ZnCd₂S₃ (Cmc2₁) | LDA | energy of mixing from ZnS and CdS in the P63mc structure: 4.435 meV/atom
ZnCd₅S₆ (P31m) | PET-OMat-S+D3(BJ) (machine-learned potential) | energy of mixing from ZnS and CdS in the P63mc structure: 4.714 meV/atom